TiSi3O8 in Cmmm, neutral vacant O site (Va_O) (site 1 of 3), 24-atom simulation cell by HSE06 hybrid DFT -> computed energy gap between occupied and unoccupied states 2.021 eV
Ge3Si3N8 in R3, neutral N vacancy (next to 3 Ge), 28-atom cell by HSE06 hybrid DFT -> computed energy gap between occupied and unoccupied states 0.000 eV, total spin magnetic moment of the cell 0.997 μ_B, maximum local spin moment 0.131 μ_B
Si4CGe3 in Pm, B on the C site (B_C) (site 2 of 2), 1 out of 4 by DFT-LDA -> computed energy gap between occupied and unoccupied states 0.000 eV
BaSrCuO2Br in R3m, La on the Ba site (La_Ba), 1 out of 4 by HSEsol -> computed energy gap between occupied and unoccupied states 0.000 eV
ordered WS1.5Se0.5 in P3m1, neutral vacant W site (Va_W) (next to 3 S and 3 Se), 24-atom simulation cell by TPSS (remark: doubtful: the moment doesn't fit the electron count, so bands are partly filled on this k-mesh) -> computed energy gap between occupied and unoccupied states 0.000 eV
ordered InP0.5As0.5 in Pm by PBE+D3(BJ) -> computed energy gap between occupied and unoccupied states 0.130 eV
SnS2, P on the S site (P_S) in a sheet, 1 out of 24 by HSE06 hybrid DFT -> computed energy gap between occupied and unoccupied states 1.244 eV, total spin magnetic moment of the cell 1 μ_B, maximum local spin moment 0.322 μ_B
InGa3Te2S2 in P3m1, As on the Te site (As_Te) (site 2 of 2), 1 out of 8 by revPBE+D3(BJ) -> computed energy gap between occupied and unoccupied states 0.000 eV
Li6LaYBi4 in P2/m by GGA-PBE -> computed energy gap between occupied and unoccupied states 0.000 eV
Ga2AlSb3 in P3m1, Si on the Al site (Si_Al), 1 out of 4 by GGA-PBE -> computed energy gap between occupied and unoccupied states 0.000 eV
W4Se7Te in P3m1, neutral W vacancy (site 1 of 4), 36-atom cell by rev-vdW-DF2 -> computed energy gap between occupied and unoccupied states 0.000 eV
Sc2AlN3 in P4/mmm by GGA-PBEsol -> computed energy gap between occupied and unoccupied states 0.026 eV
HfPdSi in Pnma, Zr on the Hf site (Zr_Hf), 25% Zr-doped by GGA-PBEsol -> computed energy gap between occupied and unoccupied states 0.000 eV
trigonal Se in P3221, Bi at a substitutional site (Bi_Se), 5.56% Bi-doped by DFT-LDA -> computed energy gap between occupied and unoccupied states 0.000 eV
ordered Ta0.5Nb0.5P in Imm2, neutral Nb on the P site (Nb_P) (next to 2 Nb and 4 Ta), 36-atom simulation cell by GGA-PBE -> computed energy gap between occupied and unoccupied states 0.000 eV
Ga2InBAs4 in Pm, Ge substituting for Ga (site 1 of 2), 1 in 8 by DFT-LDA -> computed energy gap between occupied and unoccupied states 0.000 eV
Sc5AlN6 in C2/m, Ti on the Sc site (Ti_Sc) (site 1 of 3), 1 out of 10 by GGA-PBEsol -> computed energy gap between occupied and unoccupied states 0.000 eV
In3GaSe4 in Cm, neutral Se vacancy (site 1 of 4), under +1% of biaxial strain in the (10-10) plane, 32-atom cell by DFT-LDA -> computed energy gap between occupied and unoccupied states 0.069 eV
ordered AlSe0.5S0.5 in P-6m2, neutral Al on the S site (Al_S), 32-atom simulation cell by DFT-LDA -> computed energy gap between occupied and unoccupied states 0.000 eV
rock-salt SnTe in Fm-3m, neutral Sn vacancy, 32-atom cell by DFT-LDA -> computed energy gap between occupied and unoccupied states 0.000 eV
ordered Ga0.5Al0.5N in P3m1, C on the N site (C_N) (site 5 of 6), 16.7% C-doped by RPBE -> computed energy gap between occupied and unoccupied states 0.000 eV
ordered Sn0.125Si0.375Ge0.5 in Amm2, Bi on the Ge site (Bi_Ge) (next to 4 Si), biaxially strained by -2.4% in the (010) plane ({110} in cubic notation), 12.5% replaced by bismuth by GGA-PBE -> computed energy gap between occupied and unoccupied states 0.000 eV
WMoS2Te2 in P3m1 by optB88-vdW -> computed energy gap between occupied and unoccupied states 0.000 eV
In2GaAlP4 in P3m1, Si on the Al site (Si_Al), 1 out of 4 by GGA-PBE -> computed energy gap between occupied and unoccupied states 0.000 eV